Compound, Space group, Theory, max. long-lived d moment (PM state) [μ_B], Maximum instantaneous local moment of a d shell [μ_B], m*/m_band
GeMo2, "P-31m, #162", PBEsol+DMFT, 0.084, 1.776, 1.110